DFT results

Calculations on Sn2SrTe3 (space group P-3m1) with HSE06 yield a Θ_D (elastic) of 213.1 K. With PBEsol, we obtain for Sc2ZnZr (space group P4/mmm) a Θ_D (elastic) of 354.3 K. Calculations on ordered Mg0.5Cd0.5SiP2 (space group I-4) with r2SCAN yield a Θ_D (elastic) of 434.3 K. Calculations on Br6CdK2Sn (space group R3) with PBEsol yield a Θ_D (elastic) of 136.3 K. Calculations on Be5CdTe6 (space group P31m) with PBEsol yield a Θ_D (elastic) of 285.6 K. Calculations on CsHS3 (space group P21) with HSE06 yield a Θ_D (elastic) of 135.4 K. With PBEsol, we obtain for Mg5P4Sr (space group P-3m1) a Θ_D (elastic) of 433.6 K. Calculations on ordered BeCd0.5Hg0.5Se2 (space group I-4) with PBEsol yield a Θ_D (elastic) of 257.7 K.